Calculated properties

Crystal, Case, Functional, Remark, Transition-state energy relative to the gas-phase reactant [eV]
reaction Ru(hfac)2(CO)2* → Ru(hfac)2(CO)* + CO* on Ru(0001) precovered with 3.8 NH per nm², "1.59 nm² cell, hfac: hexafluoroacetylacetonate", RPBE//rev-vdW-DF2, any barrier to entering the layer is left out, 1.02